Calculated properties

GGA-PBEsol predicts that a (100) slab of Bi3Pd2Sr2 (C2/m, No. 12) (t_film = 10.6 Å) has a N(E) within ~0.2 eV of E_F of 0.319 states/eV per atom.